With DD-PBE0 on HSE06 geometries, we obtain for Au on a lattice site next to Na in an interstitial position in diamond cubic Si (Fd-3m) (charge +1, spin 1/2, about Cs symmetry, nucleus: Si with 4 Si at 2.33 to 2.36 Å, 2.33 Å from the atom with the most spin, mean of 2 alike) (remark: the ground state is unsure; the isotropic part lacks core polarization) an isotropic ²⁹Si hyperfine coupling a of -5.83 MHz and an axial ²⁹Si hyperfine coupling b (A∥ = a + 2b) of -4.00 MHz.
With DD-PBE0 on HSE06 geometries, we obtain for a Si antisite on the Hf site next to H in an interstitial position in HfSiO4 (I4_1/amd) (charge 0, spin 1/2, about C1 symmetry, nucleus: Si with 3 O at 1.68 to 1.74 Å, part of the defect and with the most spin) (remark: this charge is never the stable one; the isotropic part lacks core polarization) an isotropic ²⁹Si hyperfine coupling a of -2057 MHz and an axial ²⁹Si hyperfine coupling b (A∥ = a + 2b) of -57.4 MHz.
With DD-PBE0 on HSE06 geometries, we obtain for Hf on the Si site next to Mg on the Si site in quartz (SiO2) (P3_221) (charge -1, spin 1/2, about C1 symmetry, nucleus: Si with 4 O at 1.61 to 1.62 Å, 3.14 Å from the atom with the most spin) (remark: HSE06, which gave the structure, may spread the hole too far; the isotropic part lacks core polarization) an isotropic ²⁹Si hyperfine coupling a of 0.29 MHz and an axial ²⁹Si hyperfine coupling b (A∥ = a + 2b) of -0.46 MHz.
Calculations on B on the C site next to vanadium on the Si site in 4H-SiC (4H polytype, charge -1, spin 1/2, on the quasi-cubic site of C and the quasi-cubic site of Si, about Cs symmetry, nucleus: Si with 4 C at 1.86 to 1.89 Å, 3.11 Å from the atom with the most spin, mean of 2 alike) with HSE06 hybrid DFT (remark: a mean over unlike nuclei or directions; sensitive to the k-mesh; the isotropic part lacks core polarization) yield an isotropic ²⁹Si hyperfine coupling a of -30.8 MHz and an axial ²⁹Si hyperfine coupling b (A∥ = a + 2b) of -1.53 MHz.